Computed values

| formula | case | theory | remark | result |
|---|---|---|---|---|
| bare (0001) face of ruthenium | reaction Ru(tmm)(CO)3 → C7H5O3Ru* + H* (by C-H scission; Ru(tmm)(CO)3 = tricarbonyl(trimethylenemethane)ruthenium) at a full inhibitor layer of benzoic acid (bound by PhCOOH → C7H5O2* + ½ H2; 1.9 per nm²), 1.57 nm² supercell, gas pressure 10 Pa | transition-state theory on optB88-vdW//r2SCAN+rVV10 | not checked against measurements; the inhibitors move aside, over an unknown barrier; with estimated vibrations | log k (base 10, k in s⁻¹) for the surface reaction from the adsorbed state at 250 °C -6.2 |
| bare W(110) | Mo(C6H6)2 adsorbed on a full inhibitor layer of butanethiol (bound by BuSH → C4H9S* + ½ H2; 6.1 per nm²), less one molecule per cell,, 1.48 nm² cell | transition-state theory on optB88-vdW//r2SCAN+rVV10 | not checked against measurements; a structure isn't fully relaxed; the reference layer relaxed to a lower form; with estimated vibrations | Arrhenius Ea for molecular desorption at 250 °C 0.54 eV; common logarithm of k_des in s⁻¹ for the molecularly adsorbed species leaving intact at 150 °C 9.9; common logarithm of k_des in s⁻¹ for the molecularly adsorbed species leaving intact at 250 °C 11.2; common logarithm of k_des in s⁻¹ for the molecularly adsorbed species leaving intact at 350 °C 12.0 |
| clean TiN(100) | tricarbonyl(trimethylenemethane)ruthenium adsorbed on a full inhibitor layer of phenol (bound by phenol → C6H5O* + ½ H2; 5.6 per nm²), less one molecule per cell,, 1.78 nm² periodic slab model | transition-state theory on optB88-vdW//r2SCAN+rVV10 | not checked against measurements; with estimated vibrations | Arrhenius Ea for molecular desorption at 250 °C 0.80 eV; common logarithm of k_des in s⁻¹ for the molecularly adsorbed species leaving intact at 150 °C 8.1; common logarithm of k_des in s⁻¹ for the molecularly adsorbed species leaving intact at 250 °C 9.9; common logarithm of k_des in s⁻¹ for the molecularly adsorbed species leaving intact at 350 °C 11.1 |
| OH-covered m-HfO2(-111) (terminal hydroxyls: 2.3 nm⁻², bridging hydroxyls: 2.3 nm⁻²) | reaction O-H* + MoO2Cl2 → O-MoO2Cl* + HCl at a full inhibitor layer of (dimethylamino)trimethylsilane (bound by SiMe3(NMe2) + H* → SiC3H9* + C2H7N; 3.1 per nm²), 1.31 nm² supercell, gas pressure 10 Pa | transition-state theory on rev-vdW-DF2//r2SCAN+rVV10 | not checked against measurements; from a constrained structure, not a true saddle; the products lie above the transition state; with estimated vibrations | log k (base 10, k in s⁻¹) for the surface reaction from the adsorbed state at 400 °C 1.3 |